Task: estimate the RPBE-D3(0) on r²SCAN+rVV10 geometries result for one H2 molecule on free-standing monolayer h-BN with a triangular 16-atom hole (ten B and six N) whose 12 rim atoms are replaced by O (the relaxed defect's two sides differ, and one is called the upper) (remark: r2SCAN+rVV10 missed its lab check on the few such cases measured).
Answer: energy of the upper-side physisorbed state relative to the separated gas and sheet, negative if bound -0.069 eV